First-principles data

Within rev-vdW-DF2//r²SCAN+rVV10, the ligand transfer F* + CF3COOH → CF3COO* + HF, which hands CF3COO to a top Si atom (originally bonded to 3 O and 1 F) on crystalline SiO2 in the α-cristobalite form, (101) face, with 4.9 F atoms/nm² (cell area 1.63 nm²) (remark: not checked against measurements) is found to have an energy of adsorption before the reaction step (negative if bound) of -0.40 eV, an overall reaction energy, separated reactants to separated products of 0.60 eV, a ΔE from separated reactants to adsorbed products, prior to desorption of 0.76 eV and a ΔE_des of the gaseous product of -0.15 eV.